Calculated properties

Formula & Space group & Case & Functional & Remark & Result \\
\hline
Si & - & S–Se defect pair (S$_\text{Si}$–Se$_\text{Si}$), charge +2, atom: S with 3 Si at 2.28 to 2.29 Å, part of the defect & HSE06 ΔSCF on r2SCAN geometries & such values missed their lab check, which had only other elements; one k-point can split like atoms by about 0.3 eV; less sure, as charge may have moved towards the hole & S 2p core-level shift with respect to S_Si in the 0 charge state 0.59 eV \\
2H-WS2 & P63/mmc & Cl on S's site next to a vacancy of S, 2H polytype, at the measured lattice, charge +1, atom: S with 3 W at 2.39 to 2.41 Å, 3.1 Å from the defect & HSE06 ΔSCF on r2SCAN geometries & such values missed their lab check, which had only other elements & S 2p BE shift vs. pristine crystal 0.55 eV \\